Task: estimate the r2SCAN with HSE06's shift result for amorphous La2O3-TiO2-HfO2 (40 mol% TiO2 and 11.9 mol% HfO2, balance La2O3) (remark: a learned potential made the glass).
Answer: calculated E_Tauc 4.75 eV and RI at 633 nm 2.106